Q: What does DFT-PBEsol give for monoclinic Ca4O3F2 (space group C2/m, No. 12)?
A: The average volume per atom is 15.0 A^3/atom.

Task: estimate the DFT-PBEsol result for trigonal Al2BPAs2 (space group P3m1, No. 156) (at 9 GPa).
Answer: average volume per atom 17.4 A^3/atom

Task: estimate the DFT-PBEsol result for rhombohedral AlIn4PSb4 (space group R3m, No. 160).
Answer: average volume per atom 31.6 A^3/atom

Q: What does DFT-PBEsol give for monoclinic Ga2Cu4Pt5Ni (space group C2/m, No. 12) (at 8 GPa)?
A: The average volume per atom is 12.8 A^3/atom.